Calculated properties

amorphous InGaZnO4 (cooled at 3 K/ps), In atom (bonded to 5 O; 3.90 Å from the defect) at an O vacancy holding one H (charge +1; as H on metal; the missing O was bonded to 1 In, 1 Ga and 1 Zn; nearest metals In at 1.7 Å, Ga at 2.1 Å, Zn at 2.2 Å, Zn at 2.8 Å and Ga at 3.0 Å); LAK on r2SCAN geometries (remark: such values missed their lab check, which had only other elements; a learned potential made the glass); C_Q(¹¹⁵In) 375 MHz
amorphous 10:1:1 indium-gallium-zinc oxide, In atom (bonded to 5 O; 3.14 Å from the defect) at an O vacancy holding one H (charge +1; as H on metal; the missing O was bonded to 2 In and 1 Ga; nearest metals Ga at 2.0 Å, In at 2.4 Å, In at 2.7 Å, In at 3.1 Å and In at 3.3 Å); LAK on r2SCAN geometries (remark: such values missed their lab check, which had only other elements; a learned potential made the glass); C_Q(¹¹⁵In) -112 MHz
amorphous 3:1:1 indium-gallium-zinc oxide, In atom (bonded to 5 O at 2.07 to 2.26 Å), quenched structure 2, no defects; LAK on r2SCAN geometries (remark: such values missed their lab check, which had only other elements; a learned potential made the glass); C_Q(¹¹⁵In) -150 MHz
amorphous In2O3, In atom (bonded to 5 O; to 6 O without the defect; 2.50 Å from the defect) at interstitial H (charge -1; as H on metal; nearest metals In at 1.8 Å, In at 2.3 Å, In at 2.5 Å, In at 2.5 Å and In at 3.2 Å); LAK on r2SCAN geometries (remark: such values missed their lab check, which had only other elements; a learned potential made the glass; usually not the lowest form at this charge); C_Q(¹¹⁵In) -192 MHz
a-In-Zn-O (cation ratio In:Zn = 1:1), In atom (bonded to 6 O; 3.81 Å from the defect) at an O vacancy holding one H (charge -1; as H on metal; the missing O was bonded to 3 In and 1 Zn; nearest metals In at 1.7 Å, In at 2.3 Å, In at 2.5 Å, In at 2.5 Å and Zn at 3.5 Å); LAK on r2SCAN geometries (remark: such values missed their lab check, which had only other elements; a learned potential made the glass; it may ionize in a larger cell; metals trap two of the electrons, and in HSE06 such forms are almost never as stable as charge +1); C_Q(¹¹⁵In) 228 MHz
amorphous 3:1:2 indium-gallium-zinc oxide, In atom (bonded to 6 O at 2.14 to 2.32 Å), quenched structure 6, no defects; r2SCAN with semicore states (remark: such values missed their lab check, which had only other elements; a learned potential made the glass); C_Q(¹¹⁵In) -139 MHz
a-In-Zn-O (cation ratio In:Zn = 1:5), In atom (neighbours O at 2.06, 2.08, 2.10, 2.16 and 2.18 Å; nearest metal Zn at 2.90 Å; 2.93 Å from the defect) at an O vacancy (charge +2; the missing O was bonded to 3 In; nearest metals In at 2.1 Å, In at 2.3 Å, In at 2.9 Å, Zn at 2.9 Å and Zn at 3.1 Å); LAK on r2SCAN geometries (remark: such values missed their lab check, which had only other elements; a learned potential made the glass; includes a lasting rearrangement of the glass); C_Q(¹¹⁵In) 310 MHz; η_Q 0.61
amorphous In-Ga-Zn oxide (In:Ga:Zn = 4:2:3), In atom (bonded to 5 O at 2.05 to 2.22 Å), defect-free, quenched sample 3; LAK on r2SCAN geometries (remark: such values missed their lab check, which had only other elements; a learned potential made the glass); C_Q(¹¹⁵In) 205 MHz
amorphous In-Ga-Zn oxide (In:Ga:Zn = 2:1:1), In atom (bonded to 5 O; to 6 O without the defect; 2.28 Å from the defect) at an O vacancy (charge +2; the missing O was bonded to 1 In, 1 Ga and 1 Zn; nearest metals Ga at 2.1 Å, Zn at 2.1 Å, In at 2.3 Å, In at 3.7 Å and In at 3.8 Å); HSE06 on r2SCAN geometries (remark: such values missed their lab check, which had only other elements; a learned potential made the glass); C_Q(¹¹⁵In) 352 MHz
amorphous In-Zn oxide (In:Zn = 5:1), In atom (bonded to 6 O; 3.91 Å from the defect) (the lower in coupling of 2 such) at an O vacancy holding two H (charge 0; as two H on metals; the missing O was bonded to 4 In and 1 Zn; nearest metals Zn at 1.7 Å, In at 2.4 Å, In at 2.6 Å, In at 2.7 Å and In at 2.7 Å); LAK on r2SCAN geometries (remark: such values missed their lab check, which had only other elements; a learned potential made the glass); C_Q(¹¹⁵In) -236 MHz
amorphous In-Ga oxide (In:Ga = 3:1), In atom (bonded to 6 O; to 5 O without the defect; 2.49 Å from the defect) at interstitial H (charge +1; as a hydroxyl; nearest metals In at 2.5 Å, In at 2.7 Å, In at 2.7 Å, In at 2.9 Å and In at 3.0 Å); HSE06 on r2SCAN geometries (remark: such values missed their lab check, which had only other elements; a learned potential made the glass; includes a lasting rearrangement of the glass); C_Q(¹¹⁵In) 184 MHz
amorphous 2:2:1 indium-gallium-zinc oxide, In atom (bonded to 6 O at 2.08 to 2.61 Å), quenched structure 8, no defects; r2SCAN (remark: such values missed their lab check, which had only other elements; a learned potential made the glass); C_Q(¹¹⁵In) -204 MHz; η_Q 0.89
amorphous 2:1:3 indium-gallium-zinc oxide, In atom (bonded to 5 O; 2.65 Å from the defect) at interstitial H (charge +1; as a hydroxyl; nearest metals Zn at 2.5 Å, In at 2.7 Å, In at 2.7 Å, In at 2.7 Å and Zn at 2.9 Å); HSE06 on r2SCAN geometries (remark: such values missed their lab check, which had only other elements; a learned potential made the glass; includes a lasting rearrangement of the glass); C_Q(¹¹⁵In) 144 MHz
a-In-Ga-O (cation ratio In:Ga = 1:1), In atom (bonded to 5 O; 2.61 Å from the defect) at interstitial H (charge -1; as a hydroxyl; nearest metals Ga at 2.4 Å, In at 2.6 Å, Ga at 2.9 Å, Ga at 3.0 Å and Ga at 3.1 Å); HSE06 on r2SCAN geometries (remark: such values missed their lab check, which had only other elements; a learned potential made the glass; metals trap two of the electrons, and in HSE06 such forms are almost never as stable as charge +1; includes a lasting rearrangement of the glass); C_Q(¹¹⁵In) -220 MHz
a-In-Zn-O (cation ratio In:Zn = 1:2), In atom (bonded to 5 O at 2.06 to 2.30 Å), quenched structure 2, no defects; r2SCAN with semicore states (remark: such values missed their lab check, which had only other elements; a learned potential made the glass); C_Q(¹¹⁵In) -165 MHz
amorphous In-Ga-Zn oxide (In:Ga:Zn = 3:2:1), In atom (bonded to 5 O; 3.15 Å from the defect) at interstitial H (charge -1; as H on metal; nearest metals Zn at 1.8 Å, In at 1.9 Å, Ga at 2.9 Å, Zn at 3.1 Å and In at 3.1 Å); HSE06 on r2SCAN geometries (remark: such values missed their lab check, which had only other elements; a learned potential made the glass; usually not the lowest form at this charge); C_Q(¹¹⁵In) 217 MHz